Simulation summary

Task: estimate the PBEsol result for Mn substituting for Al at the Σ5 (310)[001] symmetric tilt grain boundary in θ-CuAl2 (areal solute density 1/0.91 nm⁻²) (remark: not checked against measurements).
Answer: minimum segregation energy over all sites, relative to a substitutional site in bulk CuAl2 (negative if bound) -0.33 eV